Relaxed structures from a DFT study of Co on Al's site in GaAlAs2 (P-4m2)

They can include metastable forms and reference structures, such as a clean host or a free molecule. Learned potentials proposed many of the starting structures, and made any amorphous part.

A periodic cell (Al11As24CoGa12, charge +2, net moment 2 μB), relaxed in DD-RSH-CAM:
48
Lattice="-4.0142 -8.0284 -5.6691 4.0142 -8.0284 5.6691 -8.0284 4.0142 5.6691" pbc="T T T"
Al -6.059 -6.021 -2.866
As -6.021 -8.039 -1.452
As -2.009 -12.05 -1.428
As -2.001 -8.093 -1.42
As -6.037 -4.009 -1.426
As -2.003 -3.973 -1.412
Ga -0.016 -16.037 0.001
Ga -0.011 -12.051 -0.011
Ga -4.016 -8.031 -0.037
Ga -8.038 -4.008 0.006
Ga -4.024 -4.034 -0.032
As -4.024 -10.043 1.414
As -0.018 -10.047 1.433
As -8.005 -6.037 1.422
As -4.011 -6.036 1.422
As 0.006 -6.036 1.418
As -7.985 -1.999 1.444
As -3.99 -2.011 1.405
As 0.012 -2.009 1.41
As -0.034 -14.038 1.46
Al -6.023 -10.031 2.822
Al -2.028 -10.025 2.819
Al 1.993 -10.011 2.816
Al -10.02 -6.044 2.792
Al -6.009 -6.038 2.828
Al -2 -6.022 2.806
Co -10.031 -2.017 2.822
Al -5.986 -2.019 2.803
Al -1.989 -2.016 2.795
As -2.011 -8.024 4.243
As -6.008 -4.025 4.234
As -2.003 -4.014 4.224
As -6.009 -0.007 4.232
As -6.035 -12.02 4.273
As -6.021 -8.043 4.266
As 1.998 -8.012 4.256
Ga -8.026 -4.024 5.63
Ga -4.001 -4.022 5.644
Ga -0.004 -4.021 5.643
Ga -8.015 -0.018 5.631
Ga -4.001 -0.012 5.641
Ga -4.008 -8.023 5.672
Ga -0.009 -8.016 5.657
As -4.024 -6.015 7.114
As -0.044 -6.015 7.111
As -4.009 -2.017 7.09
Al -2.032 -6.005 8.515
Al -6.017 -2.007 8.471

A periodic cell (Al11As24CoGa12, net moment 2 μB), relaxed in DD-RSH-CAM:
48
Lattice="-4.0142 -8.0284 -5.6691 4.0142 -8.0284 5.6691 -8.0284 4.0142 5.6691" pbc="T T T"
Al -6.016 -6.029 -2.872
Co -2.006 -6.018 -2.832
As -2.018 -12.035 -1.441
As -6.022 -8.019 -1.425
As -2.006 -8.038 -1.383
As -6.011 -4.03 -1.442
As -2.008 -3.994 -1.384
Ga -0.016 -12.069 -0.011
Ga -8.028 -8.021 -0.002
Ga -4.008 -8.038 0.006
Ga -0.007 -8.044 0.005
Ga -8.007 -3.986 -0.008
Ga -4.009 -4.002 0.005
Ga -0.004 -3.991 -0.002
As -0.009 -14.053 1.424
As -0.002 -10.063 1.431
As -4.024 -10.047 1.441
As -8.025 -6.005 1.428
As -4.017 -6.021 1.436
As 0.003 -6.013 1.419
As -8.014 -2.008 1.434
As -4.003 -1.99 1.442
As 0.011 -1.982 1.44
Al -6.025 -10.04 2.845
Al -2.006 -10.041 2.833
Al -10.027 -5.992 2.836
Al -6.022 -6.024 2.841
Al -2 -6.01 2.823
Al -6.024 -2 2.814
Al -1.996 -1.998 2.837
As -6.02 -8.034 4.249
As -2.006 -8.019 4.222
As 2.003 -8.04 4.226
As -6.031 -4.009 4.237
As -2.011 -4.01 4.242
As -6.022 0.006 4.244
As -6.023 -12.046 4.252
Ga -3.996 -8.059 5.665
Ga -0.003 -8.027 5.656
Ga 4 -8.008 5.66
Ga -4.024 -4.013 5.664
Ga -0.004 -4.017 5.668
As -4.021 -6.032 7.085
As -0.021 -6.027 7.103
As -4.014 -2.006 7.102
Al -6.022 -6.047 8.492
Al -2.026 -6.018 8.503
Al -6.027 -2.006 8.491

A periodic cell (Al11As24CoGa12, charge -1, net moment 3 μB), relaxed in DD-RSH-CAM:
48
Lattice="-4.0142 -8.0284 -5.6691 4.0142 -8.0284 5.6691 -8.0284 4.0142 5.6691" pbc="T T T"
Al -6.025 -6.024 -2.861
Al -2.004 -10.034 -2.811
As -2.015 -12.052 -1.436
As -6.015 -8.02 -1.423
As -2.012 -8.048 -1.423
As -6.014 -4.026 -1.439
As -2.003 -3.995 -1.419
Ga -0.021 -16.03 0.005
Ga -0.019 -12.068 0.01
Ga -0.026 -8.05 -0.004
Ga -3.992 -8.05 0.005
Ga -8.008 -3.997 0.004
Ga -3.994 -3.989 -0.007
Ga -0.024 -3.99 0.005
As -0.015 -14.053 1.426
As -4.023 -10.05 1.447
As 0.011 -10.047 1.428
As -8.029 -6.02 1.429
As -4.02 -6.015 1.415
As 0.002 -6.025 1.414
As -8.008 -2.004 1.415
As -4 -1.997 1.44
As 0.015 -1.988 1.43
Al -1.994 -10.045 2.834
Al -6.019 -6.018 2.837
Al -2.007 -6.016 2.818
Al 2.001 -6.018 2.824
Co -10.031 -2.005 2.838
Al -6.021 -2.002 2.817
Al -1.99 -1.993 2.837
Al -6.03 -10.038 2.854
Al 2.004 -10.036 2.861
As -6.026 -8.023 4.247
As -1.997 -8.023 4.22
As 1.997 -8.015 4.229
As -6.027 -4.007 4.24
As -2.012 -4.01 4.232
As -6.033 -0.002 4.243
As -6.023 -12.049 4.251
Ga -3.995 -8.044 5.669
Ga 0 -8.03 5.667
Ga -4.019 -4.02 5.669
Ga -0.003 -4.014 5.668
Ga -4.017 0.009 5.663
As -4.025 -6.025 7.098
As -0.022 -6.021 7.092
As -4.013 -2.004 7.089
Al -2.019 -6.021 8.511

A periodic cell (Al11As24CoGa12, charge -2, net moment 2 μB), relaxed in DD-RSH-CAM:
48
Lattice="-4.0142 -8.0284 -5.6691 4.0142 -8.0284 5.6691 -8.0284 4.0142 5.6691" pbc="T T T"
Al -6.018 -6.023 -2.864
Al -1.997 -9.98 -2.777
As -2.024 -12.035 -1.452
As -1.992 -7.963 -1.46
As -1.986 -4.079 -1.464
As -6.008 -8.02 -1.419
As -5.993 -4.028 -1.433
Ga -0.035 -12.082 0.013
Ga -0.055 -8.061 -0.012
Ga -8.024 -8.01 0.007
Ga -3.945 -8.041 -0.022
Ga -7.984 -3.96 0.025
Ga -3.938 -3.995 -0.026
Ga -0.053 -3.971 -0.011
As -0.046 -14.058 1.409
As 0.006 -10.062 1.435
As -4.027 -10.04 1.436
As -8.025 -6.004 1.441
As -4.006 -6.02 1.422
As 0.007 -6.014 1.396
As -3.993 -1.995 1.434
As 0.029 -1.984 1.447
As -8.02 -2.01 1.467
Co -10.086 -2.007 2.738
Al -2.003 -10.052 2.833
Al -6.007 -6.026 2.841
Al -1.989 -6.014 2.815
Al 1.985 -6.02 2.829
Al -6.019 -1.994 2.808
Al -1.985 -1.987 2.834
Al 1.993 -10.091 2.885
Al -6.022 -10.041 2.861
As -2.009 -8.021 4.219
As 1.997 -8.037 4.208
As -6.037 -4.007 4.237
As -2.011 -4.009 4.238
As -6.023 -12.045 4.268
As -6.019 -8.03 4.26
As -6.028 0.001 4.253
Ga -3.987 -8.084 5.702
Ga 0 -8.024 5.663
Ga 3.979 -8.001 5.683
Ga -4.031 -4.02 5.672
Ga -0.001 -4.023 5.679
As -4.037 -6.029 7.099
As -0.038 -6.029 7.115
As -4.015 -2.004 7.106
Al -2.04 -6.016 8.523

A periodic cell (Al11As24CoGa12, charge -2, net moment 2 μB), relaxed in DD-RSH-CAM:
48
Lattice="-4.0142 -8.0284 -5.6691 4.0142 -8.0284 5.6691 -8.0284 4.0142 5.6691" pbc="T T T"
Al -6.017 -6.026 -2.867
Al -2.004 -10.026 -2.809
As -2.006 -12.046 -1.446
As -6.028 -8.017 -1.43
As -2.021 -8.041 -1.415
As -5.986 -4.031 -1.443
As -1.989 -4.002 -1.404
Ga -0.011 -12.066 0.017
Ga -3.991 -12.046 0.023
Ga -0.03 -8.056 -0.002
Ga -8.03 -8.016 0.018
Ga -4.01 -8.045 0.008
Ga -7.988 -3.989 -0.003
Ga -3.966 -3.992 0.021
Ga -0.008 -3.981 0.027
As -0.022 -14.063 1.396
As -4.035 -10.038 1.441
As 0.007 -10.05 1.432
As -8.031 -6.006 1.427
As -4.016 -6.028 1.413
As -0.004 -6.029 1.394
As -8.003 -2.009 1.409
As -4.009 -1.984 1.443
As 0.015 -1.974 1.437
Al -2.007 -10.047 2.834
Al -6.016 -6.03 2.837
Al -1.999 -6.011 2.816
Al 1.991 -6.007 2.816
Co -10.039 -1.999 2.827
Al -6.025 -1.983 2.826
Al -1.995 -1.993 2.84
Al 2.001 -10.062 2.86
Al -6.034 -10.029 2.856
As -6.022 -12.05 4.242
As -2.015 -8.018 4.211
As 1.981 -8.019 4.206
As -6.027 -4.008 4.231
As -1.987 -4.01 4.233
As -6.022 -8.024 4.252
As -6.028 0.004 4.256
Ga -3.997 -8.052 5.684
Ga -0.022 -8.032 5.667
Ga 3.981 -8.01 5.658
Ga -4.006 -4.018 5.669
As -4.032 -6.029 7.089
As -0.026 -6.04 7.094
As -4.019 -2.005 7.09
Al -2.027 -6.035 8.51

A periodic cell (Al11As24CoGa12, charge -4), relaxed in DD-RSH-CAM:
48
Lattice="-4.0142 -8.0284 -5.6691 4.0142 -8.0284 5.6691 -8.0284 4.0142 5.6691" pbc="T T T"
Ga -4.048 -7.961 -5.598
Al -5.987 -6.033 -2.906
Al -2.034 -9.976 -2.8
As -2.044 -12.053 -1.475
As -2.033 -4.067 -1.506
As -6.053 -4.039 -1.459
As -5.986 -8.013 -1.445
As -2.021 -8.016 -1.41
Ga -4.003 -3.995 -0.054
Ga -0.075 -3.974 -0.057
Ga -0.038 -12.126 0.001
Ga -3.943 -8.06 0.049
Ga -0.054 -8.068 0.037
Ga -8 -7.999 -0.008
Ga -8.028 -3.953 0.04
As -4.065 -10.085 1.447
As -0.016 -10.1 1.416
As -8.063 -5.991 1.428
As -4.035 -5.985 1.404
As -0.019 -5.989 1.373
As -8.066 -1.972 1.413
As -4.034 -2.034 1.427
As -0.006 -1.997 1.418
As 0.074 -14.033 1.483
Al -2.018 -10.047 2.826
Al 1.974 -6.052 2.801
Al -6.034 -5.987 2.823
Al -2.007 -6.009 2.798
Co -9.972 -2.083 2.845
Al -6.067 -2.019 2.78
Al -2.013 -1.971 2.814
Al -6.055 -10.074 2.861
Al 1.981 -10.062 2.856
As -6.023 -8.019 4.215
As -1.949 -8.012 4.193
As 2.014 -8.036 4.202
As -6.075 -3.995 4.236
As -2.071 -3.999 4.209
As -6.033 0.004 4.207
As -6.054 -12.053 4.279
Ga -3.944 -8.063 5.649
Ga -0.06 -4.014 5.647
Ga 0.068 -8.021 5.714
Ga -4.076 -4.016 5.693
As -4.053 -6.033 7.08
As -0.037 -5.982 7.095
As -4.04 -2.001 7.081
Al -2.04 -5.982 8.498

A periodic cell (Al11As24CoGa12, charge -4, net moment 2 μB), relaxed in DD-RSH-CAM:
48
Lattice="-4.0142 -8.0284 -5.6691 4.0142 -8.0284 5.6691 -8.0284 4.0142 5.6691" pbc="T T T"
Al -6.04 -6.033 -2.895
Al -2.019 -9.999 -2.827
Co -2.024 -6.025 -2.843
As -2.046 -12.042 -1.483
As -5.995 -8.014 -1.456
As -6.037 -4.037 -1.467
As -1.993 -8.042 -1.409
As -2.016 -3.992 -1.422
Ga -0.03 -16.031 0.023
Ga -0.03 -12.075 -0.015
Ga -0.01 -8.058 0.047
Ga -7.989 -8.016 0.011
Ga -3.967 -8.048 0.036
Ga -8.018 -3.99 0.021
Ga -4.016 -3.994 -0.003
Ga -0.011 -3.986 0.008
As -0.046 -14.042 1.393
As -4.057 -10.063 1.43
As -0.028 -10.084 1.421
As -8.055 -6.006 1.417
As -4.038 -6.004 1.399
As -0.024 -6.01 1.396
As -8.027 -2.008 1.406
As -4.035 -2.019 1.433
As -0.005 -1.987 1.423
Al -6.049 -10.049 2.842
Al -2.026 -10.04 2.825
Al 1.98 -10.047 2.835
Al -6.03 -6.004 2.819
Al -2.016 -6.018 2.806
Al 1.984 -6.036 2.801
Al -6.039 -2.008 2.811
Al -2.01 -1.984 2.815
As -6.041 -12.051 4.245
As -6.023 -8.022 4.221
As -1.976 -8.02 4.208
As 1.995 -8.03 4.198
As -6.043 -4.007 4.231
As -2.044 -4.006 4.205
As -6.02 0.006 4.227
Ga -3.964 -8.055 5.676
Ga 0.04 -8.029 5.712
Ga -4.04 -4.018 5.696
Ga -0.033 -4.013 5.667
As -4.058 -6.034 7.08
As -0.061 -6.002 7.082
As -4.042 -2.006 7.082
Al -2.044 -6.01 8.494

A periodic cell (Al11As24CoGa12, charge -3, net moment 1 μB), relaxed in DD-RSH-CAM:
48
Lattice="-4.0142 -8.0284 -5.6691 4.0142 -8.0284 5.6691 -8.0284 4.0142 5.6691" pbc="T T T"
Al -6.018 -6.027 -2.892
Al -2 -9.986 -2.777
As -2.042 -12.048 -1.458
As -1.995 -7.974 -1.456
As -2.023 -4.076 -1.473
As -6.006 -8.018 -1.43
As -6.005 -4.046 -1.446
Ga -0.024 -16.006 0.047
Ga -0.055 -12.102 0.021
Ga -3.936 -8.056 -0.007
Ga -0.044 -8.066 0.005
Ga -8.025 -8.006 -0.001
Ga -7.981 -3.974 0.026
Ga -3.965 -3.986 -0.021
Ga -0.081 -3.967 -0.018
As -0.005 -10.079 1.434
As -8.034 -6.004 1.439
As -4.025 -6.011 1.408
As 0.002 -6.005 1.387
As -7.971 -1.995 1.417
As -3.988 -2.007 1.45
As 0.033 -1.99 1.439
As 0.001 -14.046 1.461
As -4.04 -10.053 1.453
Co -9.978 -2.026 2.741
Al -2.003 -10.055 2.839
Al -6.013 -6 2.841
Al -1.996 -5.999 2.794
Al 1.987 -6.032 2.818
Al -6.005 -2.006 2.81
Al -1.971 -1.992 2.831
Al -6.031 -10.062 2.871
Al 1.981 -10.075 2.888
As -1.98 -8.004 4.202
As 2.009 -8.031 4.214
As -2.027 -4.011 4.233
As -6.048 0.003 4.245
As -6.027 -12.057 4.283
As -6.035 -8.024 4.25
As -6.032 -3.997 4.251
Ga -3.974 -8.061 5.667
Ga 0.029 -8.026 5.687
Ga -4.025 -4.021 5.701
Ga -0.023 -4.016 5.682
As -4.057 -6.045 7.103
As -0.056 -6.011 7.111
As -4.022 -1.994 7.104
Al -2.048 -6.002 8.515

A periodic cell (Al11As24CoGa12, charge -3, net moment 1 μB), relaxed in DD-RSH-CAM:
48
Lattice="-4.0142 -8.0284 -5.6691 4.0142 -8.0284 5.6691 -8.0284 4.0142 5.6691" pbc="T T T"
Al -6.021 -6.028 -2.878
Al -2.004 -10.017 -2.814
Co -2.008 -6.021 -2.838
As -2.025 -12.048 -1.459
As -6.003 -4.033 -1.451
As -6.009 -8.017 -1.439
As -1.999 -8.045 -1.408
As -1.996 -3.997 -1.411
Ga -0.02 -16.033 0.008
Ga -0.022 -12.069 0.01
Ga -4.011 -12.042 0.022
Ga -0.008 -8.057 0.024
Ga -8.011 -8.018 0.017
Ga -3.985 -8.046 0.018
Ga -7.99 -3.989 0.019
Ga -3.982 -3.994 0.013
Ga -0.007 -3.984 0.023
As -0.027 -14.053 1.4
As -0.006 -10.065 1.435
As -4.042 -10.044 1.443
As -8.038 -6.011 1.428
As -4.021 -6.019 1.409
As -0.009 -6.02 1.4
As -8.011 -2.005 1.417
As -4.013 -1.998 1.441
As 0.013 -1.98 1.434
Al -2.011 -10.044 2.832
Al -6.015 -6.019 2.829
Al -2.001 -6.012 2.811
Al -6.023 -1.997 2.82
Al -1.992 -1.992 2.829
Al 1.996 -10.056 2.851
Al -6.035 -10.038 2.854
As -6.019 -12.051 4.249
As -6.025 -8.022 4.241
As -1.999 -8.017 4.214
As 1.993 -8.023 4.206
As -6.023 -4.01 4.235
As -2.005 -4.01 4.223
As -6.022 0.005 4.244
Ga -3.986 -8.052 5.685
Ga 0.008 -8.03 5.686
Ga -4.007 -4.016 5.689
As -4.039 -6.031 7.092
As -0.037 -6.025 7.091
As -4.024 -2.002 7.094
Al -2.027 -6.021 8.504
Al -6.035 -2.005 8.479

A periodic cell (Al11As24CoGa12, charge +1, net moment 3 μB), relaxed in DD-RSH-CAM:
48
Lattice="-4.0142 -8.0284 -5.6691 4.0142 -8.0284 5.6691 -8.0284 4.0142 5.6691" pbc="T T T"
Al -6.055 -6.02 -2.86
Co -2.011 -6.026 -2.841
As -6.028 -8.033 -1.455
As -2.02 -12.04 -1.433
As -2.005 -8.071 -1.426
As -6.041 -4.003 -1.433
As -2.01 -3.982 -1.42
Ga -0.02 -16.038 0.006
Ga -0.019 -12.046 -0.004
Ga -4.024 -8.024 -0.028
Ga -8.046 -4.007 0.01
Ga -4.028 -4.028 -0.022
As -4.033 -10.035 1.411
As -0.023 -10.048 1.435
As -8.014 -6.028 1.416
As -4.014 -6.03 1.421
As -0.007 -6.024 1.413
As -3.996 -2.002 1.404
As 0.004 -2 1.414
As -0.03 -14.035 1.452
As -7.991 -2.004 1.451
Al -6.027 -10.024 2.838
Al -2.038 -10.016 2.829
Al 1.989 -10.017 2.822
Al -10.028 -6.03 2.802
Al -6.019 -6.028 2.835
Al -2.008 -6.012 2.824
Al -5.992 -2.016 2.819
Al -1.999 -2.016 2.811
As -2.027 -8.018 4.243
As 1.991 -8.016 4.249
As -6.02 -4.021 4.237
As -2.012 -4.009 4.231
As -6.011 -0.002 4.234
As -6.038 -12.024 4.26
As -6.023 -8.032 4.26
Ga -8.038 -4.021 5.65
Ga -8.025 -0.005 5.641
Ga -4.022 -8.024 5.691
Ga -0.02 -8.012 5.664
Ga -4.013 -4.008 5.662
Ga -0.013 -4.017 5.66
Ga -4.005 -0.011 5.657
As -4.027 -6.01 7.106
As -0.042 -6.015 7.11
As -4.016 -2.009 7.099
Al -2.035 -6.009 8.52
Al -6.031 -2.003 8.484

A periodic cell (Al11As24CoGa12, net moment 4 μB), relaxed in DD-RSH-CAM with forces of up to 0.10 eV/Å left:
48
Lattice="-4.0142 -8.0284 -5.6691 4.0142 -8.0284 5.6691 -8.0284 4.0142 5.6691" pbc="T T T"
Al -6.015 -6.025 -2.87
Al -1.999 -10.02 -2.812
As -2.019 -12.047 -1.438
As -2.007 -8.053 -1.393
As -6.022 -8.021 -1.419
As -6.011 -4.027 -1.434
As -2.002 -3.984 -1.398
Ga -0.02 -12.068 -0.005
Ga -8.03 -8.017 -0.006
Ga -3.998 -8.041 -0.003
Ga -0.015 -8.05 -0.008
Ga -8.005 -3.999 -0.004
Ga -3.994 -3.995 -0.008
Ga -0.014 -3.982 -0.008
As -0.018 -14.055 1.417
As 0.004 -10.054 1.439
As -4.024 -10.048 1.44
As -8.023 -6.017 1.446
As -4.007 -6.018 1.432
As -0.006 -6.014 1.413
As -8.006 -2.008 1.41
As -4.006 -1.992 1.441
As 0.015 -1.99 1.451
Al -6.029 -10.04 2.833
Al -2.004 -10.045 2.826
Al 2.004 -10.048 2.847
Al -6.011 -6.032 2.837
Al -1.998 -6.013 2.824
Al 1.991 -6.019 2.819
Co -10.031 -2.005 2.833
Al -6.028 -1.999 2.804
Al -1.997 -1.993 2.83
As -2.004 -8.025 4.227
As 2.002 -8.026 4.225
As -6.028 -4.01 4.233
As -2.01 -4.006 4.243
As -6.025 0.001 4.243
As -6.027 -12.034 4.261
As -6.023 -8.042 4.255
Ga -3.995 -8.046 5.667
Ga 0.001 -8.023 5.655
Ga 3.992 -8.009 5.666
Ga -4.024 -4.018 5.659
Ga -0.002 -4.023 5.666
As -4.022 -6.022 7.103
As -0.022 -6.028 7.113
As -4.022 -2.006 7.098
Al -2.024 -6.01 8.51
